First-principles data

AgIn₂MnTe₄ (No. 121), Ge_In, 1 out of 8 | HSE06 | net spin magnetisation per cell: 17.85 μ_B | maximum local spin moment: 4.438 μ_B
InPd₂Y₂ (No. 127), (100) surface plane, t_film = 3.8 Å | HISS | theoretical bandgap energy: 0.00 eV
Cu₃GaTi₂ (No. 10) | optB86b-vdW | magnetic moment per atom: 0.32 Bohr magnetons per atom
CoPt₅ (No. 65), (010) surface plane, t_film = 17.4 Å | PBEsol | average DOS within approximately ±0.2 eV of the Fermi level: 1.359 states/eV per atom | spin polarization near E_F: -26.57 % | maximum local spin moment: 2.085 μ_B
BrCl₂INb (No. 71) | evGW0@r²SCAN | theoretical maximum bandgap in the neighbourhood of the Fermi energy: 2.382 eV | theoretical ε(lowest unoccupied) − ε(highest occupied): 2.382 eV
MgSSe₃Zn₃ (No. 156), (11-20) surface plane, t_film = 4.0 Å | HSE06 | average nearest-neighbour interatomic distance: 2.355 Å | height difference between the highest and lowest nuclei in the film: 2.602 Å | min. internuclear distance: 2.261 Å
L12 FePd₃, Ru_Pd, 1 out of 24 | PBEsol (remark: doubtful) | net spin magnetisation per cell: 33.33 μ_B
AuInY (No. 157), neutral Y_In, periodic cell with 27 atoms | r²SCAN | average DOS within approximately ±0.4 eV of the Fermi level: 0.423 states/eV per atom
orthorhombic nickel monogermanide (No. 62), (001) surface plane, t_film = 11.5 Å | LDA (remark: doubtful: it includes the strain energy of another functional's geometry) | surface energy σ: 1.84 J m⁻²
BrI₂Na₃ (No. 71), neutral Vac_Na (site 2 of 2), periodic cell with 30 atoms | r²SCAN (remark: doubtful: the moment doesn't fit the electron count, so bands are partly filled on this k-mesh) | net spin magnetisation per cell: 0.500 μ_B | maximum local spin moment: 0.077 μ_B
GaMgPt₅ (No. 123) | HSE06 | average DOS within approximately ±0.4 eV of the Fermi level: 0.557 states/eV per atom
Ti5Si3 (P63/mcm), Pt substituting for Si, 1 in 12 | PBEsol | average DOS within approximately ±0.4 eV of the Fermi level: 0.777 states/eV per atom
GeRhZr₄ (No. 97) | PBEsol (remark: without LO-TO splitting) | maximum zone-center phonon frequency (no LO-TO splitting): 245 cm-1
Y6NiBr10 (P-1), Se substituting for Br (site 4 of 5), 1 in 20 | HSE06 | a-axis lattice constant: 7.319 Å | b lattice parameter: 9.112 Å | unit cell dimension c: 9.118 Å | average of the 2 shortest interatomic distances from the doping site: 2.642 Å | atomic volume change ΔΩ/Ω_0: -0.235 %
FeK₂O₄Tl (No. 82), Ti_Fe, 1 out of 4 | PBEsol (remark: not the ground state) | net spin magnetisation per cell: 14.07 μ_B | maximum local spin moment: 3.635 μ_B
B2 iron monosilicide | r²SCAN+SOC (remark: doubtful: the average over energy may be far from the value at the Fermi level itself, and can even change the other way) | average DOS within approximately ±0.4 eV of the Fermi level: 0.459 states/eV per atom